DFT results

Q: What does DFT-r2SCAN give for Ag2BaSn2Sr2 (space group R-3m)?
A: The volume is 32.7 Å³ per atom.

Q: What does DFT-r2SCAN give for Ge4Sc5 (space group Pnma)?
A: The volume is 19.8 Å³ per atom.

Task: estimate the DFT-r2SCAN result for Ce3LiNa2S6 (space group C2/m).
Answer: volume 24.2 Å³ per atom

Task: estimate the DFT-r2SCAN result for VCrGe (space group Pnma).
Answer: volume 14.2 Å³ per atom

Task: estimate the r²SCAN+rVV10 result for AgCl6TlZr (space group P-31c).
Answer: volume 29.2 Å³ per atom

Q: What does DFT-r2SCAN give for V4AuC2As (space group P-6m2)?
A: The volume is 12.1 Å³ per atom.

Q: What does r²SCAN+U give for CrF6In3 (space group P4/mnc)?
A: The volume is 17.4 Å³ per atom.

Q: What does DFT-r2SCAN give for CuZn5Zr6 (space group Immm)?
A: The volume is 18.2 Å³ per atom.